Simulation summary

| crystal | space group | system | functional | remark | result |
|---|---|---|---|---|---|
| rhombohedral GaAlSbAs (11-20) | No. 160 | 4.2 Å film | HSEsol | - | ionization potential 5.69 eV |
| AlAs | - | (001) surface slab, about 8 Å thick, with In for the outermost Al | DFT (PBEsol) | - | density of states within about 0.2 eV of the Fermi level 0.406 states/eV per atom |
| SnSiO4 | Pc | - | DFT (PBEsol) | - | lowest optical phonon at the zone centre (negative if imaginary) 71.96 cm⁻¹; mean electronic relative permittivity 2.689; long-wavelength refractive index (mean over directions) 1.640 |
| orthorhombic HfNb2CN2 (0 0 1) | No. 71 | 4.7 Å film | DFT (PBE) | doubtful: it includes the strain energy of another functional's geometry | surface energy 2.23 J/m² |
| TaWMo | Fmm2 | (100) surface, 6.4 Å film | r2SCAN meta-GGA | - | work function 3.98 eV |
| trigonal TiZr3SSe7 | No. 156 | neutral Zr vacancy defect (Vac_Zr) (site 2 of 3), 36-atom cell, from the pure elements | r2SCAN meta-GGA | doubtful: it includes the strain energy of another functional's geometry | defect formation energy 8.04 eV |
| rhombohedral HgZnTe2 (11-20) | No. 160 | 8.9 Å film | HSE06 hybrid DFT | - | electron affinity 3.68 eV |
| tetragonal Cd5S2Se2Te | No. 119 | neutral Se vacancy defect (Vac_Se), 30-atom cell | DFT (PBEsol) | - | mean outward shift of the defect site's first shell of neighbours -0.360 Å; largest shift of a host atom 0.799 Å |